Simulation summary

Task: estimate the HSE06 result for a (100) slab of BaPtPdIn2 (space group P4/nmm) (d_slab = 7.1 Å) (remark: doubtful: the cells may differ in a second way, such as a distortion that only some of them made, so their differences needn't come from the stated change).
Answer: DOS within ~0.2 eV of EF 0.380 states/eV per atom

Task: estimate the r2SCAN+SOC result for a (010) slab of Sc4AsTe4 (space group C2/m) (d_slab = 4.0 Å).
Answer: DOS within ~0.2 eV of EF 0.582 states/eV per atom

Q: What does HSEsol give for a (110) slab of LaY4Au5 (thickness ~10 Å, Ni replacing the outermost Au atoms) (remark: doubtful)?
A: The DOS within ~0.2 eV of EF is 0.518 states/eV per atom.

Task: estimate the HSE06 result for the (100) surface of BaSrRhO3 (space group C2/m) (6.5 Å film).
Answer: DOS within ~0.2 eV of EF 0.287 states/eV per atom

Task: estimate the PBEsol result for a (10-10) slab of Rh2In2Sn (slab thickness of about 8 Å, surface indexed in the ordered cell).
Answer: DOS within ~0.2 eV of EF 0.544 states/eV per atom

Task: estimate the optPBE-vdW result for a (100) slab of La6AgIn5 (space group Cmmm) (d_slab = 8.2 Å).
Answer: DOS within ~0.2 eV of EF 1.365 states/eV per atom

Task: estimate the vdW-DF3-opt1 result for LaNiAgSi2 (space group P4/nmm).
Answer: DOS within ~0.2 eV of EF 0.363 states/eV per atom

Task: estimate the r2SCAN+SOC result for the (110) surface of TiTaWAl (space group F-43m) (4.5 Å film).
Answer: DOS within ~0.2 eV of EF 1.067 states/eV per atom

Task: estimate the HSE06 result for a (100) slab of Pd5Se (space group C2/m) (d_slab = 7.7 Å).
Answer: DOS within ~0.2 eV of EF 0.541 states/eV per atom

Task: estimate the r²SCAN result for a (110) slab of MoPd2Ge3 (space group Pmc2_1) (d_slab = 10.0 Å).
Answer: DOS within ~0.2 eV of EF 0.444 states/eV per atom

Task: estimate the PBEsol result for RuCo2Ni2Al5 (space group Cm) (remark: doubtful: it relaxed to a cell whose proportions differ from the given one's by over 8%).
Answer: DOS within ~0.2 eV of EF 0.468 states/eV per atom, spin polarization P close to the Fermi level 2.93 % and maximum local spin moment 0.641 Bohr magnetons

Q: What does HSE06 give for a (100) slab of Ti5WGe2Si2 (space group Cmmm) (d_slab = 3.5 Å)?
A: The DOS within ~0.2 eV of EF is 0.709 states/eV per atom.

Task: estimate the r²SCAN result for the (11-20) surface of Mg4IrPtAl2 (space group P-6m2) (4.3 Å film).
Answer: DOS within ~0.2 eV of EF 0.567 states/eV per atom

Q: What does rVV10 give for a nanosheet of TaMoS3Se (space group Cm) (layer count 2)?
A: The DOS within ~0.2 eV of EF is 0.566 states/eV per atom.

Task: estimate the HISS result for Ba2Rh (space group P-3m1) (remark: doubtful).
Answer: DOS within ~0.2 eV of EF 0.535 states/eV per atom

Q: What does HSE06 give for the (010) surface of InGeTe3 (space group P21/m) (4.2 Å film)?
A: The DOS within ~0.2 eV of EF is 0.186 states/eV per atom.